Computed values

Compound, Symmetry, System, Functional, Remark, Result
KZrSe2F (010) surface, "P2_1/m, No. 11", 3.8 Å film, DFT-LDA, doubtful: it includes the strain energy of another functional's geometry, surface energy 0.49 J/m^2
CsCuO, "I4/mmm, No. 139", -, HSE, -, C44 5.19 GPa; isotropic Poisson ratio (VRH) 0.344; longitudinal acoustic velocity (polycrystalline average) 2.798 km/s; shear sound speed (polycrystalline) 1.365 km/s; elastic-constant Debye temperature T_D 156.1 K
Nb2W2S5Se3, "Pm, No. 6", "Te_Se (site 1 of 3), 1 in 6", r²SCAN+D3(BJ), -, lattice parameter a 5.746 Å; b lattice parameter 3.312 Å; c lattice constant 12.67 Å; mean dopant–neighbour distance over the 3 closest atoms 2.747 Å; change in average atomic volume 2.216 %
Ca2MgCu3Sn4, "C222, No. 21", "Hf_Ca, 1 in 6", r²SCAN, -, density of states N(E) averaged over approximately E_F ± 0.4 eV 0.310 states/eV per atom
SrCaZnP2 (010) surface, "Cmc2_1, No. 36", 8.0 Å film, r²SCAN, -, valence band maximum below the vacuum level 2.51 eV
SrZnBiH (11-20) surface, "P3m1, No. 156", 6.7 Å film, HSE12, -, valence band maximum below the vacuum level 4.64 eV
LaCuGa, "P31m, No. 157", "neutral H_i, 27-atom cell, from the pure elements", HSE, doubtful: it includes the strain energy of another functional's geometry, E_form -0.53 eV
Zr2MoGe2, "P4/mbm, No. 127", -, DFT-LDA, -, density of states N(E) averaged over approximately E_F ± 0.4 eV 0.382 states/eV per atom
SnGe15, "R3m, No. 160", "neutral V_Ge (site 2 of 15), 48-atom cell", r²SCAN, -, average nearest-neighbor outward relaxation at the defect site -0.323 Å; maximum change in position of a host atom 0.453 Å
Al6PAsSb4, "P1, No. 1", "Sn_Al (site 6 of 6), 1 in 24", SOGGA11, doubtful, substitution energy E_sub 1.42 eV
β-TcCl3, -, "neutral Cl_i, 32-atom cell", HSE, "doubtful: a missing or small moment may come from starting with too little spin, or none", density of states N(E) averaged over approximately E_F ± 0.4 eV 0.172 states/eV per atom
Zr5TaGe4, P4/m, "neutral Ge interstitial, 30-atom cell, from the pure elements", GGA-PBEsol, -, E_form 0.23 eV
Y2CoNiB2N2, "P-4m2, No. 115", "neutral V_Y, 32-atom cell", DFT-LDA, -, density of states N(E) averaged over approximately E_F ± 0.4 eV 0.240 states/eV per atom
Zr4C2TeSe (11-20) surface, "P-6m2, No. 187", 5.2 Å film, r²SCAN, -, surface energy 1.81 J/m^2
Ni2AuIn2, P4/mbm, -, GGA-PBEsol, -, V/N 15.7 A^3/atom
YCuO3, "Pnma, No. 62", -, HSE12, -, theoretical band-gap energy 2.16 eV
LiBaBiICl5, P1, -, DFT-LDA, doubtful: it includes the strain energy of another functional's geometry, "energy of mixing ΔE_mix (reference states: LiBaBiCl6 and LiBaBiI6, both in space group P312) -11.91 meV/atom"
Pd2Cu2In, "C2/m, No. 12", -, WC, -, theoretical band-gap energy 0.00 eV
Pb4SnSSe4, "I4/m, No. 87", -, GGA-PBEsol, -, formation enthalpy -0.52 eV/atom
MgCd2SnO4, "Amm2, No. 38", -, MS1, -, theoretical HOMO-LUMO gap 0.687 eV
MnCo4Ni8, "C2/m, No. 12", -, HSE, -, theoretical band-gap energy 0.00 eV
ScRhSi3, "Cmmm, No. 65", -, HSE, -, density of states N(E) averaged over approximately E_F ± 0.2 eV 0.292 states/eV per atom
TaVMo2O11, "R3m, No. 160", -, rev-vdW-DF2, -, formation enthalpy -2.35 eV/atom
BaAgZn2 (11-20) surface, "R3m, No. 160", 6.7 Å film, HSE, -, theoretical band-gap energy 0.00 eV
Co3Al2Si, "P4/mmm, No. 123", "Sn_Al, 1 in 8", rMS-RPBEl, doubtful: it includes the strain energy of another functional's geometry, substitution energy E_sub 1.83 eV
VNb2TaC4, R-3m, "Ge substituting for C (next to 3 Nb and 3 Ta), 1 in 16", r²SCAN, -, density of states N(E) averaged over approximately E_F ± 0.4 eV 0.399 states/eV per atom
CsBaIrH6, "F-43m, No. 216", "Sn_Ir, 1 in 8", HSE, -, theoretical largest eigenvalue gap in the neighborhood of the Fermi level 3.322 eV; theoretical HOMO-LUMO gap 0.558 eV; net μ_spin per cell 1 μB; largest single-site spin moment (m_max) 0.031 μB
Ru2Al3, "I4/mmm, No. 139", "Co_Al (next to 6 Al and 8 Ru), 1 in 15", r²SCAN+rVV10, -, density of states N(E) averaged over approximately E_F ± 0.4 eV 0.286 states/eV per atom; spin polarization around the Fermi energy -0.01 %; net μ_spin per cell 2.743 μB; largest single-site spin moment (m_max) 2.271 μB
Heusler Zr2TiAl (110) surface, -, 7.2 Å film, r²SCAN, -, magnetic moment per atom 0.79 μB/atom
VPt2Pd6, Fmmm, "(100) surface, 5.8 Å film", HSE, -, density of states N(E) averaged over approximately E_F ± 0.2 eV 0.505 states/eV per atom
SrNiGe3, I4mm, "(100) surface, 8.7 Å film", r²SCAN, doubtful, density of states N(E) averaged over approximately E_F ± 0.2 eV 0.409 states/eV per atom
Sc3N2, "P-3m1, No. 164", "neutral V_Sc (3-fold site), 35-atom cell", r²SCAN, -, average nearest-neighbor outward relaxation at the defect site 0.150 Å; maximum change in position of a host atom 0.150 Å